Simulation summary

formula, symmetry, theory, result
Na3Al(HPO4)(PO4)(OH), C2/m, r2SCAN, "ratio of bulk modulus to shear modulus 1.89; longitudinal acoustic velocity 6.48 km s⁻¹; shear wave velocity 3.61 km s⁻¹; average sound velocity 4.02 km s⁻¹; Debye temperature (ΘD) 538 K; κph,min 1.5 W m⁻¹ K⁻¹"
F₆FeTi, "Immm, No. 71", r2SCAN+U shifted to the HSE06 gap, long-wavelength refractive index 1.60; electronic dielectric constant 2.57; 589 nm refractive index 1.84; long-wavelength refractive-index anisotropy 0.058; birefringence at a wavelength of 589 nm 0.218; photon energy at which the direct absorption coefficient reaches 1 μm⁻¹ 2.24 eV
CaNiSr, "P2₁/m, No. 11", r2SCAN+rVV10, average volume per atom 32.0 Å³ per atom
Zr2Pd3Pt4, C2/m, r2SCAN, reflectance at 450 nm 52 %; reflectance at 550 nm 54 %; reflectance at 633 nm 57 %; reflectance at 650 nm 57 %